crystal	space group	system	theory	remark	result
GaP	F-43m, No. 216	substitutional O on the P site at the P core of a Lomer dislocation, Burgers vector 1/2⟨110⟩, line along ⟨110⟩, glide plane (001), core structure: 5/7 ring, one defect per 15.4 Å of line	HSE06 on r²SCAN geometries	not checked against measurements; the crystal between the cell's cores is strongly sheared	most stable charge state (at the core, Fermi level at mid-gap) -1 e; most stable charge state (in the bulk, Fermi level at mid-gap) 1 e; transition level above the bulk valence band (+1/0, in the bulk) 1.39 eV; transition level above the bulk valence band (0/-1, in the bulk) 1.48 eV
atomic Sn incorporated interstitially in silicon-rich a-SiN:H ([H] = 13 at.%)	-	midgap Fermi level	r2SCAN meta-GGA	not checked against measurements; the glass is a bond-switching model; no lower charge was tried	most stable charge state 0.00 e